{"formula": "methylated amorphous SiO2 with 2.8 × 10¹⁴ Si-CH3/cm² and 1.4 × 10¹⁴ OH/cm² (SiOCH model)", "case": "reaction [C2H3O2]* + Ru(EtCp)(dmpd) → dmpd* + [C2H3O2]Ru(EtCp) (Ru(EtCp)(dmpd) = (2,4-dimethylpentadienyl)(ethylcyclopentadienyl)ruthenium) at a full inhibitor layer of acetic acid (bound by AcOH + OH* → C2H3O2* + H2O; 0.7 per nm²), simulation cell cross-section 1.45 nm²", "xc": "rev-vdW-DF2//r2SCAN+rVV10", "remark": "not checked against measurements; one patch of a glass that a learned potential made; the slab may have a lower form", "final-state energy with products adsorbed, relative to reactants at infinite separation [eV]": 0.58, "overall reaction energy, separated reactants to separated products [eV]": 1.97}
{"formula": "dissociation of adsorbed acac into adsorbed CH3C(O)CHC(CH2)O and H on Ru(10-11)", "case": "acac: acetylacetonate", "xc": "RPBE//rev-vdW-DF2", "remark": "not checked against measurements", "ΔE_rxn (species adsorbed separately) [eV]": -0.52}
{"formula": "the reaction Si(CH3)(N(CH3)2)* → N(CH3)2* + SiCH3* on Mo(110)", "xc": "optB88-vdW//rev-vdW-DF2", "remark": "not checked against measurements", "ΔE_rxn (species adsorbed separately) [eV]": -0.52}
{"formula": "the reaction SiCl2F* → SiClF* + Cl* on Si-terminated PtSi(011) (axes b < a < c)", "xc": "r2SCAN+rVV10//rev-vdW-DF2", "remark": "not checked against measurements", "ΔE_rxn (species adsorbed separately) [eV]": -0.31}